DFT results

[PET-OMat-S (machine-learned potential)] Al2CoCuRu [No. 99], 1/1 superlattice: E_form = -0.35 eV/atom
[HISS] AlCoFeGaIr2Mn2 [No. 25], 1/1 superlattice: calculated E_g = 0.00 eV
[DFT (r2SCAN)] CoGaMnMo [No. 216] (remark: doubtful): E_form = 0.03 eV/atom
[hybrid DFT (HSE06)] Gd2BiO2 [I4/mmm]: average DOS within approximately ±0.4 eV of the Fermi level = 0.113 states/eV per atom, spin polarisation near the Fermi level = -1.00 %, maximum site-projected spin moment = 6.932 μB